Simulation summary

Formula; Symmetry; System; Theory; Result
InAl6N7; #160; uniaxial [0001] strain of +0.5%; DFT-PBEsol; average volume per atom 11.2 Å³ per atom
HfMnAu4; #123; -; rSCAN; calculated Eg 0.00 eV
CdTl4P4S; R3m; on the lattice of CdIn4P4S; PBE0; calculated direct gap Eg,dir 0.661 eV
PdPtSi2; #31; constrained to the CoPtSi2 lattice; DFT-PBEsol; intrinsic resistivity at 300 K 12.9 μΩ-cm